Sn14GeC (space group F-43m) | GGA-PBE | bulk modulus 40 GPa
Li11 Mg1 (space group P-6m2), neutral interstitial boron atom, lithium-rich, 48 atoms/cell | GGA-PBE (remark: doubtful: it includes the strain energy of another functional's geometry) | formation energy 1.74 eV